Task: estimate the DFT-HSE06 result for a random mixed crystal of Cd<sub>0.886</sub>Zn<sub>0.114</sub>Se in F-43m.
Answer: computed band gap with spin-orbit coupling 1.47 eV and computed gap bowing 0.38 eV

Q: What does DFT-HSE06 give for N on B's site next to a vacancy of B in h-BN in P63/mmc (remark: the host may rearrange around N_B–v_B(-3); N_B–v_B(-3) may not be converged; shallow levels aren't counted)?
A: The lowest stable charge is -3 e.